r2SCAN predicts that CeHPTc (P4/nmm, #129) has a local magnetic moment on Ce of 0.83 μ_B and a local magnetic moment on Tc of -0.08 μ_B. r2SCAN predicts that AcRhPO (P4/nmm) has an ε″ (interband, 3 eV) of 6.9 and an ε″ (interband, 5 eV) of 5.4. r2SCAN gives intermetallic FePdAu (Cmcm, #63) a volume per atom of 15 Å³/atom. r2SCAN gives intermetallic MgCu5Al2 (P4/mmm, #123) a zz component of the Mg electric-field-gradient tensor in its principal axis system of -0.29 ×10²¹ V/m², an asymmetry parameter of the electric field gradient at Mg of 0.00, a Mg quadrupolar coupling magnitude of 1.42 MHz and a frequency of the uppermost Mg NQR line of 0.426 MHz.